Computed values

* monoclinic HfO₂(1̄11), initially bare, with 0.8 HF per nm² added, recoil ejection of F from the surface, kick along the outward normal to the F atom, which has 2 F-Hf bonds to the surface and lies 0.81 Å below the highest atom, 1.31 nm² cell at 0 K: r2SCAN molecular dynamics (remark: not checked against measurements) estimated outward kinetic energy Ek retained by the fluorine atom after ejection by a recoil of 8.936 eV 0.56 eV, estimated outward kinetic energy Ek retained by the fluorine atom after ejection by a recoil of 10.81 eV 2.47 eV